According to GGA-PBEsol, GaScO3 (R32) (in the GaAlO3 lattice) has a calculated band-gap energy of 4.70 eV. At the GGA-PBE level, Ga5P2Bi3 (Imm2) (-4.5% biaxial strain in the (100) plane) shows a V/N of 26.2 Å3/atom. According to PET-MAD-S 1.6 (machine-learned potential), Pt6InAs (P4/mmm) has an E_form of -0.23 eV atom⁻¹. At the LDA (VWN) level, Ru3NiSi4 (Pm) ((100) in-plane biaxial strain of -3.6%) shows a DOS near EF (about ±0.2 eV) of 0.361 states/eV per atom. According to revPBE, FeCo2Ni (P4mm) has a DOS near EF (about ±0.2 eV) of 0.834 states/eV per atom, a mean Fermi velocity ⟨vF⟩ of 3.351 10⁵ m/s, a degree of spin polarisation around EF of -60.41 % and a largest local magnetic moment (spin contribution) of 2.642 Bohr magnetons. According to GGA-PBE, Ba2SnNbO6 (P4/mmm) has a V/N of 15.3 Å3/atom. According to GGA-PBEsol, Sn2S3Te (R-3m) has a V/N of 25.5 Å3/atom. According to r²SCAN, HfZrGe2O8 (P2) has a directionally averaged hole effective mass (harmonic mean) of 1.663 m_e. According to HSE, LaScAl2O6 (P4/mmm) (in the LaYAl2O6 lattice) has a calculated band-gap energy of 3.44 eV. At the PET-MAD-S 1.6+D3(BJ) (machine-learned potential) level, Al5P3Sb2 (R3m) shows a VRH shear modulus G of 37.15 GPa, an aggregate Young's modulus Y (VRH) of 94.32 GPa, a C11 of 119.5 GPa, a C12 of 43.09 GPa, a C13 of 36.62 GPa and a C33 of 143.2 GPa. According to SCAN, Ta4Ge3 (C2/m) has a DOS near EF (about ±0.2 eV) of 0.626 states/eV per atom. According to GFN1-xTB (tight binding), GeSi2 (P3m1) (uniaxial strain ∥ [0001]: -3%) (remark: without LO-TO splitting) has a highest Γ-point phonon frequency of 442 cm-1. According to WC, Ti3NbN4 (Pm-3m) has a B0 of 303 GPa. According to LDA, NiCo5Pd2 (P3m1) ((0001) in-plane biaxial strain of -3%) has a strain component in the direction normal to (0001) of 2.212 %. According to GGA-PBE, Zn4InGaO7 (P6_3/mmc) ((0001) in-plane biaxial strain of +1.2%) has a lattice constant a of 3.370 angstrom, a lattice parameter c of 33.03 angstrom, a mass per unit volume of 5.705 g/cm³, a mean NN distance of 2.003 angstrom, a shortest Zn–neighbor distance in the first coordination shell of 1.987 angstrom and a maximum first-shell Zn–neighbour separation r_max of 2.038 angstrom. In the lab, unstrained Zn4InGaO7 ((1,4)-type, P63/mmc) shows a = 3.284, c = 32.89 Å. According to GGA-PBE, Hg2ZnTe3 (C2) has a calculated band-gap energy of 0.34 eV. According to PET-OMAD-S (machine-learned potential), NbGe2Sb (P3m1) (remark: doubtful: it includes the strain energy of another functional's geometry) has an E_form of 0.27 eV atom⁻¹. At the GGA-PBEsol level, YIn3N4 (Pmmm) shows a lattice constant a of 3.339 angstrom, a lattice parameter b of 4.754 angstrom, a lattice parameter c of 6.577 angstrom, a mass per unit volume of 7.784 g/cm³ and a mean NN distance of 2.335 angstrom. At the SevenNet-0 (machine-learned potential) level, Al2AsP (P3m1) ((10-10) in-plane biaxial strain of +1.5%) shows a V/N of 22.5 Å3/atom. According to SevenNet-l3i5 (machine-learned potential), SrLa2Cu2O6 (I4/mmm) (-1% uniaxial strain along [100]) has a V/N of 13.6 Å3/atom. According to GGA-PBEsol, SiGe5N8 (Cc) (-2.4% biaxial strain in the (001) plane) has a total energy per atom referenced to zero strain of 15.99 meV per atom and an average in-plane stress (tensile positive) of -8.907 GPa. According to GGA-PBEsol, L11 PtCu has an E_form of -0.15 eV atom⁻¹. According to rVV10, AlBN2 (P-6m2) has an E_form of -0.54 eV atom⁻¹. At the PET-OMat-S (machine-learned potential) level, stannite-type copper cobalt tin selenide ((110) in-plane biaxial strain of +1.2%) shows a total energy per atom referenced to zero strain of 2.046 meV per atom and an average in-plane stress (tensile positive) of 1.158 GPa.